First-principles data

Task: estimate the DFT (LDA) result for a (112̄0) slab of ZnMgSe₂ [No. 156] (film thickness 10.2 Å).
Answer: EA 4.03 eV

Q: What does DFT (PBE) give for the (10-10) surface of ZrSiC2 [P63mc] (8.5 Å film)?
A: The EA is 2.89 eV.

Task: estimate the DFT (LDA) result for a (100) slab of zirconium(IV) oxide [No. 12] (film thickness 19.0 Å).
Answer: EA 3.04 eV
Experimentally, ZrO2 (phase not stated) has an electron affinity of 2.5 eV.

Q: What does DFT (PBEsol) give for the (0001) surface of alpha-Ga2O3 [R-3c] (6.7 Å film)?
A: The EA is 4.09 eV.
In the lab, Ga2O3 (C2/m) shows an electron affinity of 4 eV.